beta-Ga2O3, interstitial Al (Al_i), charge +3, no free-carrier scattering, 1e20 defects/cm³ | r2SCAN + T-matrix and Boltzmann transport (remark: this method missed its lab check on dopants that give free carriers; the defect's scattering is probably a little low) | mean phonon-defect scattering rate (1.5 THz) 13 ns⁻¹ | mean phonon-defect scattering rate (2 THz) 89 ns⁻¹ | mean phonon-defect scattering rate (3 THz) 230 ns⁻¹ | mean phonon-defect scattering rate (4 THz) 170 ns⁻¹ | mean phonon-defect scattering rate (6 THz) 180 ns⁻¹
ZnInGaO4 (space group R3m), O vacancy, ordered model, (1 Ga + 3 In)-coordinated O site, charge +2, no free-carrier scattering, 1e20 defects/cm³ | r2SCAN + T-matrix and Boltzmann transport (remark: this method missed its lab check on dopants that give free carriers; the defect's scattering is probably a little low; the real, disordered material conducts heat much less well; a lower structure may have been missed; this charge state may not be the stable one) | mean phonon-defect scattering rate (0.5 THz) 0.028 ns⁻¹ | mean phonon-defect scattering rate (1 THz) 0.48 ns⁻¹